Computed values

We ran LC-ωPBE-D3(BJ)/SMD//B3LYP-D4 on the cleavage by aqueous HF of the Hf–N bond in a HfF3-NH2 cluster modeling the oxidized surface of hafnium nitride (3 further explicit waters, etchant at 1 mol/L, a path on which the metal first binds the new group) (remark: this method missed its lab check; includes the metal's uptake of water; the metal may hold too few waters) and found that its Gibbs free energy of association of the separated reactants into the reactant complex at 25 °C is -161.8 kJ/mol, its free energy of TS1 (Hf–F formation with H transfer) relative to the isolated reactants at 25 °C is -109.4 kJ/mol, its ΔG of the intermediate vs. separated reactants (bond intact, new ligand other than H2O on the metal, 25 °C) is -196.4 kJ/mol, its relative free energy of TS2 at 25 °C (Hf-N cleavage, separated reactants taken as zero) is -145.7 kJ/mol and its ΔGPC relative to isolated reactants (T = 25 °C) is -203.2 kJ/mol.

We ran ωB97M-V/C-PCM//B3LYP-D4 on hydrolysis of SiF3–NHBH2 (a cluster mimicking SiBN) at the Si–N bond promoted by H3PO4(aq) (3 further explicit waters, etchant at 1 mol/L, associative path) (remark: this method missed its lab check) and found that its Gibbs free energy of association of the separated reactants into the reactant complex at 25 °C is 27.7 kJ/mol, its Gibbs free energy of the first intermediate (adduct) relative to the separated reactants at 25 °C is 27.9 kJ/mol, its Gibbs free energy of the second transition state (H transfer) relative to the separated reactants at 25 °C is 29.5 kJ/mol, its ΔG(separated reactants → adduct Int2) at 25 °C is 20.9 kJ/mol, its relative Gibbs energy of the third transition state (hydrogen transfer, 25 °C, separated reactants = 0) is 79.5 kJ/mol and its Gibbs energy ΔG at 25 °C of the third intermediate (an adduct) referenced to infinitely separated reactants is 30.9 kJ/mol.

When hydrolytic cleavage of the Si-O linkage of Si(CH2NH2)(OH)2-OSiH3 by H3O⁺(aq) (cluster model, low-k film or silane monolayer) (3 further explicit waters, etchant at 1 mol/L, associative path) is calculated with ωB97M-V/C-PCM//B3LYP-D4 (remark: this method missed its lab check), the Gibbs free energy of association of the separated reactants into the reactant complex at 25 °C is -50.5 kJ/mol, the ΔGIM relative to the sum of the isolated reactants (adduct intermediate, T = 25 °C) is 27.3 kJ/mol and the ΔGPC relative to isolated reactants (T = 25 °C) is -33.1 kJ/mol.

When HF/H3O⁺ cleavage of the Si-O bond in Si(CH2CH2CF3)(OH)2-OSiH3, a cluster model of a low-k film or silane monolayer, in aqueous solution (3 further explicit waters, etchant at 1 mol/L, its parts already together, associative path) is calculated with r²SCAN-D4/SMD//B3LYP-D4 (remark: this method missed its lab check), the Gibbs free energy of association of the separated reactants into the reactant complex at 25 °C is 21.8 kJ/mol, the ΔG‡(TS1) relative to separated reactants (Si–F formation + 3 H transfers, 25 °C) is 67.7 kJ/mol, the Gibbs free energy of the first intermediate (adduct) relative to the separated reactants at 25 °C is 34.4 kJ/mol, the Gibbs free energy of the second transition state (H transfer) relative to the separated reactants at 25 °C is 53.5 kJ/mol, the ΔG(separated reactants → adduct Int2) at 25 °C is 49.3 kJ/mol and the Gibbs energy ΔG at 25 °C of the third intermediate (an adduct) referenced to infinitely separated reactants is 46.3 kJ/mol.